DFT results

At the SG4 level, Pd2AlCu intermetallic (space group Pmma) (m/n superlattice, m = 2, n = 2) shows a density of states within about 0.4 eV of the Fermi level of 0.274 states/eV per atom.
At the r²SCAN level, Ti2SiGe (space group Pmc21) (1 + 1 superlattice) shows a density of states within about 0.4 eV of the Fermi level of 0.383 states/eV per atom.